Computed values

SnGe3Si10 (Cm), neutral Ge vacancy (site 1 of 3), 28-atom cell, from the pure elements
functional: GGA-PBEsol
remark: doubtful
formation energy: 3.0 eV

Hg2Cd2SSe3 (P3m1, no. 156), V_{Se}^{×} defect (site 2 of 3), 32-atom cell, μi = μi(pure element)
functional: MACE-MPA-0 (machine-learned potential)
formation energy: 1.7 eV

Cd2P3I (C2/c, no. 15), (010) facet, 4.6 Å thick film
functional: optB86b-vdW
electron affinity: 4.2 eV

Al3NiMn2 (P4/mmm, no. 123)
functional: SevenNet-0 (machine-learned potential)
shear modulus (Hill average): 49.69 GPa
Young's modulus (Hill average): 133.6 GPa
elastic constant C11: 218.8 GPa
elastic constant C12: 99.89 GPa
elastic constant C13: 132.6 GPa
elastic constant C33: 144.8 GPa

PtNb7 (R-3m, no. 166), Au_{Pt} defect, sublattice concentration 1/4
functional: HSE06
density of states within about 0.4 eV of the Fermi level: 0.615 states/eV per atom

Sr2N2Cl (C2/c, no. 15), Cl_{N}^{×} defect, 30-atom cell, μi = μi(pure element)
functional: HSE06
remark: doubtful: it includes the strain energy of another functional's geometry
formation energy: 0.4 eV

BaMgCu2 (P63/mmc), (11-20) surface, 9.0 Å film
functional: r2SCAN+rVV10+SOC
remark: doubtful: it includes the strain energy of another functional's geometry
surface energy: 0.8 J/m2

Ga2TeS (P6_3mc, no. 186), sheet, 2 monolayers
functional: evGW0@r2SCAN
calculated smallest direct gap: 1.838 eV

Mo2TiHfN4 (C2/m, no. 12), Hf_{Ti}^{×} defect, 32 atoms/cell
functional: HSE06
density of states within about 0.4 eV of the Fermi level: 0.297 states/eV per atom

Hf2Pt2S3Se5, sheet
functional: r²SCAN
remark: doubtful
ionization energy: 5.8 eV

MgSe2 (R-3m, no. 166), Mg_{Se}^{×} defect, 24 atoms/cell
functional: r²SCAN
largest shift of a host atom: 0.363 Å

LiFeO3 (R-3), neutral Li vacancy, 40-atom cell, from the pure elements
functional: r²SCAN
formation energy: 5.6 eV

2H-VSe2, sheet, 1-layer
functional: HSE03
remark: doubtful: this k-mesh is coarse for a metal
ionization energy: 6.2 eV

Ti2K2O5 (C2/m, no. 12)
functional: HSE06
calculated band gap: 5.2 eV

Al2Cr3TaC2 (P3m1, no. 156), V_{C}^{×} defect (next to 3 Cr and 3 Ta), 32-atom cell, μi = μi(pure element)
functional: GGA-PBEsol
formation energy: 1.4 eV

TiS3, sheet
functional: SCAN
electron affinity: 5.0 eV

Pb2SSe (Fmmm)
functional: HSE06
remark: doubtful
mean electron effective mass: 0.16 m_e

Ti4Zr3HfAs4 (Amm2, no. 38)
functional: HSE06
calculated band gap: 0.0 eV

Cu2NiPd (R-3m, no. 166), (11-20) facet, 6.5 Å thick film
functional: r²SCAN
density of states within about 0.2 eV of the Fermi level: 0.638 states/eV per atom
spin polarisation near the Fermi level: -42.98 %
largest spin moment on one atom: 0.939 μB

NiPt5Ge3 (Amm2, no. 38)
functional: GGA-PBEsol
lowest optical phonon at the zone centre (negative if imaginary): 52.84 cm⁻¹

Ag5Y (F-43m, no. 216)
functional: GGA-PBEsol
density of states within about 0.4 eV of the Fermi level: 0.488 states/eV per atom

VNbCdO6 (Amm2, no. 38)
functional: SG4
shear modulus (Hill average): 12.41 GPa
Young's modulus (Hill average): 34.84 GPa
highest zone-centre vibration of the computed cell: 1080 cm⁻¹
Poisson's ratio (Hill average): 0.404
longitudinal speed of sound in a polycrystal: 4.691 km/s
transverse speed of sound in a polycrystal: 1.887 km/s

MnFe3Si4 (R3), Cr substituting for Fe, 1 in 12
functional: GGA-PBEsol
lattice constant a: 6.259 Å
lattice constant c: 7.672 Å
mean distance from the doped site to its 13 nearest neighbours: 2.546 Å
change in volume per atom: 0.691 %

Sn3HfS5Se3 (Pm, no. 6), Bi_{Sn} defect (site 2 of 3), sublattice concentration 1/9
functional: HSE06+D3(BJ)
remark: doubtful
calculated widest gap near the Fermi level: 0.294 eV
calculated gap between filled and empty levels: 0.294 eV
net spin moment of the cell: 1 μB